compound  space group  theory  remark  result
K₂AgI₃  No. 62  r²SCAN+rVV10  -  calculated direct band gap 3.15 eV; calculated band gap with SOC 2.93 eV
Zr₆WGa₂  No. 189  r2SCAN meta-GGA  -  unscreened intraband plasma energy 2.86 eV; minimum unscreened plasma energy over polarizations 2.33 eV; lowest-energy plasmon 16.56 eV; α_s (opaque sample) 40 %; VLT (10 nm film) 24 %; width of the hyperbolic frequency range 0.00 eV
RuIrS₄  No. 14  r2SCAN meta-GGA  -  formation energy from the elements -0.5 eV per atom
Zn4AsNI2  I-4  HSE06 hybrid DFT  -  calculated direct band gap 2.20 eV; calculated band gap with SOC 2.01 eV; calculated minimum direct band gap with spin-orbit coupling 2.01 eV
BaAuIn₅  No. 123  r2SCAN meta-GGA  -  Fermi-level DOS including spin-orbit effects 0.44 per eV per atom
RhTi2S4  C2/m  r2SCAN meta-GGA  -  L* value 70; colour parameter a* 6; CIELAB b* (+ yellow, − blue) 8; CIELAB chroma 10
Cr₂Fe₅SiB₂  No. 127  r2SCAN meta-GGA  -  local magnetic moment on Cr 2.62 μB
YSc2Al  Immm  r2SCAN meta-GGA  -  electric field gradient V_zz at Y 4.56 ×10²¹ V/m²; electric field gradient asymmetry η at the yttrium nucleus 0.67; electric field gradient V_zz at Sc 2.01 ×10²¹ V/m²; electric field gradient asymmetry η at the scandium nucleus 0.40; magnitude of e²qQ/h at the Sc site 10.7 MHz; highest nuclear quadrupole resonance frequency of scandium 2.25 MHz
Ba₂CaGa₂O₆  No. 139  r2SCAN meta-GGA  -  m_h (∥ ab) 0.83 mₑ
K2Pd3US6  Fmmm  r2SCAN meta-GGA  -  number of 3p electrons per potassium atom in filled states 6.0; barycentre of the filled part of the K 3p band referenced to the valence band edge E_v -14.33 eV; number of 4d electrons per palladium atom in filled states 8.8; barycentre of the filled part of the Pd 4d band referenced to the valence band edge E_v -3.34 eV; number of 6d electrons per uranium atom in filled states 2.5; number of 5f electrons per uranium atom in filled states 2.8
Sr₃H₅Cl  No. 63  r2SCAN meta-GGA  -  mean Bader effective charge Q_B of Sr 1.51 e; mean Bader effective charge Q_B of H -0.74 e; mean Bader effective charge Q_B of Cl -0.86 e
KSbO3-type Bi₃Ir₃O₁₁  -  r2SCAN meta-GGA  -  number of 6s electrons per bismuth atom in filled states 1.8; Bi 6s-band center vs. E_F (occupied states) -9.78 eV; number of 6p electrons per bismuth atom in filled states 1.3; Bi 6p-band center vs. E_F (occupied states) -5.07 eV; number of 5d electrons per iridium atom in filled states 6.7; Ir 5d-band center vs. E_F (occupied states) -3.54 eV
Sc₃PtGaAl₂Ge₂  No. 38  r2SCAN meta-GGA  metallic, and in good metals electrons carry most of the heat  bulk-to-shear modulus ratio 1.69; speed of sound (longitudinal) 5.62 km/s; transverse acoustic velocity 3.23 km/s; Debye velocity 3.59 km/s; θ_Debye 412 K; minimum phonon thermal conductivity 1.0 W m⁻¹ K⁻¹
SrIrCu  No. 74  r2SCAN meta-GGA  -  N(E_F) 0.56 per eV per atom
Pd₆CuSn  No. 123  r2SCAN meta-GGA  metallic, and in good metals electrons carry most of the heat  bulk-to-shear modulus ratio 4.46; speed of sound (longitudinal) 4.44 km/s; transverse acoustic velocity 1.85 km/s; Debye velocity 2.09 km/s; θ_Debye 252 K; minimum phonon thermal conductivity 0.74 W m⁻¹ K⁻¹
Zr3RuIr2Ga3  P-62m  r2SCAN meta-GGA  -  absorptive part of the interband relative permittivity at 3 eV 25; absorptive part of the interband relative permittivity at 5 eV 15